Computed values

tetragonal Dy4GeSe3 (I4/mmm) by r2SCAN -> volume 24.1 Å^3/atom